{"compound": "trigonal CdHgZnSe3", "space_group": "P3m1", "method": "Stillinger-Weber (force field)", "arithmetic mean of the Voigt and Reuss shear moduli [GPa]": 24.88, "aggregate Young's modulus Y (VRH) [GPa]": 65.17, "elastic constant C11 [GPa]": 100.3, "elastic constant C12 [GPa]": 42.14, "elastic constant C13 [GPa]": 35.27, "elastic constant C33 [GPa]": 89.50}